Crystal  System  Functional  Remark  Bond length N-C (at the defect) [Å]
corundum (aluminum(III) oxide)  carbon dopant on an oxygen site neighboring a nitrogen dopant on an oxygen site, q = +1, point group C1  HSE06 at r²SCAN's lattice  the ground state's spin is unsure  1.370